Within HSE06-D3(BJ)//r²SCAN+rVV10, the reaction SiH4(g) → SiH3* + H* (dissociative adsorption; SiH3 goes to the Ge atom and H to the Si atom) at two neighbouring rebonded atoms at a step's foot (bare Si and bare Ge) on otherwise H-covered Si(001)-2×1 with rebonded SB steps (4.73 nm² cell) (remark: not checked against measurements) is found to have an adsorption energy before reaction (negative if bound) of -0.45 eV and a reaction energy (from the separated reactants to the product) of -2.42 eV.